| Compound | Case | Method | Remark | Reaction energy (final less initial state) [eV] |
|---|---|---|---|---|
| Si3≡C• hollow-site adatom near the SiO₂/4H-SiC interface, polar faces, model 3 | 0.5 Å into the amorphous SiO2 from interface 1, the Si face, (0001), of 4H-SiC against SiO2, total charge 0, reaction: C• + H2 → C-H + H | HISS | one path at one site in one model; the reactants have a lower arrangement; the products have a lower arrangement; the same calculation in HSE06 missed its lab check | -0.35 |
| O vacancy in the vicinity of the a-SiO₂/a-HfO₂ interface (model no. 2) | 5.4 Å into the amorphous HfO2 from interface 1, total charge 0, reaction: among the atoms of the O vacancy + H2, a step that breaks Hf-H, Hf-H, Hf-H and Hf-O and forms Hf-H, Hf-H, Hf-O, Hf-H and Hf-O | hybrid DFT (HSE06) | one path at one site in one model; not checked against measurements | 0.03 |
| an N vacancy near the interface of amorphous Al2O3 on amorphous Si3N4 | 0.3 Å into the amorphous Si3N4 from interface 1, total charge +1, reaction: among the atoms of the N vacancy + H2, a step that breaks Si-Si, Al-O, Al-O and H-H and forms Si-H, Si-H, Al-O and Al-H | hybrid DFT (HSE06) | one path at one site in one model; not checked against measurements | -0.49 |
| Ge dangling bond back-bonded to three Ge atoms near the GeO₂/Ge(001) interface | 1.5 Å into the Ge from interface 2, total charge 0, reaction: Ge• + H2O → Ge-OH + H | LC-ωPBE | one path at one site in one model; the end is hardly a minimum; not checked against measurements | 1.42 |
| an O vacancy near the interface of SiO2 on the polar faces of GaN | 1.1 Å into the amorphous SiO2 from interface 2, the N face, (000-1), of GaN against SiO2, total charge 0, reaction: Si-Si + HF → Si-F + H-Si | hybrid DFT (HSE06) | one path at one site in one model; not checked against measurements | 0.15 |
| pristine Si-O bond near the interface of nitrided SiO₂ on the Si(001) substrate | 0.9 Å into the amorphous SiO2 from interface 1, total charge 0, reaction: among the atoms of Si-O + H2O, a step that breaks O-H and forms Si-O and O-H | DFT (r2SCAN) | one path at one site in one model; the reactants have a lower arrangement; not checked against measurements | 1.49 |
| As dangling bond (back-bonded to two Ga) near the Al2O3/As-terminated GaAs(001) interface | 0.7 Å into the GaAs from interface 1, the upper As-terminated (001) face of GaAs against Al2O3, total charge 0, reaction: among the atoms of As-H + H2O, a step that breaks As-H and O-H and forms As-As, Al-O and H-H | r²SCAN+rVV10 | one path at one site in one model; not checked against measurements | -0.65 |
| germanium dangling bond with two Ge neighbors and one O neighbor, near the interface between Ge(001) and HfO₂ | 0.4 Å into the Ge from interface 2, the lower (001) face of Ge against HfO2, total charge +1, reaction: Ge-H → bare Ge + H in a nearby bond | hybrid DFT (HSE06) | one path at one site in one model; a carrier stays in the bands, so the reacting atoms have another charge; not checked against measurements | 1.20 |
| an O vacancy near the interface of amorphous Al2O3 on monolayer WSe2 | 1.7 Å into the amorphous Al2O3 from interface 1, total charge +2, reaction: H in the O vacancy + H on a nearby anion → the vacancy + H2 | HSE06+D3(BJ) | one path at one site in one model; the vacancy has moved by the end; may include a change elsewhere in the stack; the reactants have a lower arrangement; not checked against measurements | -1.02 |
| silicon dangling bond backed by one germanium, one oxygen and one silicon atom near the interface of HfO₂/SiO₂ on Si₀.₅Ge₀.₅(001) strained to the silicon lattice | 0.4 Å into the Si0.5Ge0.5 from interface 4, the lower (001) face of Si0.5Ge0.5 against SiO2, total charge 0, reaction: among the atoms of Si• + HF, a step that breaks Hf-F and forms Si-F | HISS | one path at one site in one model; the reactants have a lower arrangement; the products have a lower arrangement; not checked against measurements | 0.77 |
| intact Si–O bond near the interface between Si₄O₅N₂ and Si(001) | 1.4 Å into the amorphous Si4O5N2 from interface 1, total charge 0, reaction: among the atoms of Si-O + H2O, a step that breaks O-H and forms Si-O and O-H | HISS | one path at one site in one model; an end point may not be fully relaxed; not checked against measurements | 0.84 |
| silicon dangling bond with two Si neighbors and one O neighbor, near the interface between Si(001) and Al₂O₃ | 0.6 Å into the Si from interface 2, the lower (001) face of Si against Al2O3, total charge 0, reaction: Si• + HF → Si-F + H | HISS | one path at one site in one model; the released atom ends up bonded, not free; an end point may not be fully relaxed; the path dips below its start; not checked against measurements | -0.73 |
| Ge dangling bond, two Ge and one Si backbonds, near the SiO₂/Si₀.₂₅Ge₀.₇₅(001) interface with relaxed Si₀.₂₅Ge₀.₇₅ | 0.5 Å into the Si0.25Ge0.75 from interface 2, total charge 0, reaction: Ge-H → bare Ge + H in a nearby bond | HISS | one path at one site in one model; the same calculation in HSE06 missed its lab check | 1.57 |
| Si₂Ge≡Si• centre near the HfO₂/SiO₂/Si₀.₇₅Ge₀.₂₅(001) interface, Si₀.₇₅Ge₀.₂₅ pseudomorphically strained to Si | 0.4 Å into the Si0.75Ge0.25 from interface 1, the upper (001) face of Si0.75Ge0.25 against SiO2, total charge 0, reaction: Si-H + H′2 → Si-H′ + HH′ | RPBE | one path at one site in one model; the same calculation in HSE06 missed its lab check | 0.34 |
| intact Si–O bond near the amorphous Al₂O₃/amorphous SiO₂ interface | 0.4 Å into the amorphous Al2O3 from interface 1, total charge 0, reaction: among the atoms of Si-O + a free H atom, a step that breaks Al-O, Al-O and Al-O and forms Al-O and O-H | LC-ωPBE | one path at one site in one model; not checked against measurements | 1.14 |
| a Si dangling bond (backed by two Si and one Ge) near the interface of SiO2 on Si0.5Ge0.5(001) strained to Si | 0.8 Å into the Si0.5Ge0.5 from interface 2, total charge 0, reaction: Si• + HCl → Si-Cl + H | HISS | one path at one site in one model; the released atom ends up bonded, not free; not checked against measurements | -0.96 |
| Si DB backed by three N atoms near the interface of Si₃N₄ with the polar faces of Al₀.₂₅Ga₀.₇₅N | 5.1 Å into the amorphous Si3N4 from interface 2, the N face, (000-1), of Al0.25Ga0.75N against Si3N4, total charge 0, reaction: among the atoms of Si-H + NH3, a step that breaks Si-H, Si-H and N-H and forms Si-H, Si-H and H-N | r²SCAN+rVV10 | one path at one site in one model; not checked against measurements | 0.00 |
| oxygen vacancy (V_O) close to the interface between amorphous La₂O₃ and amorphous SiO₂ | 1.2 Å into the amorphous SiO2 from interface 1, total charge 0, reaction: Si-Si + H2O → Si-OH + H-Si | HISS | one path at one site in one model; the reactants have a lower arrangement; not checked against measurements | -1.65 |
| AsGaIn≡As• centre near the interface of Al₂O₃ on As-terminated In₀.₅Ga₀.₅As(001) | 1.4 Å into the In0.5Ga0.5As from interface 2, the lower As-terminated (001) face of In0.5Ga0.5As against Al2O3, total charge 0, reaction: among the atoms of As-H + HCl, a step that breaks As-H, As-H and Ga-As and forms As-As and H-H | RPBE | one path at one site in one model; not checked against measurements | 0.73 |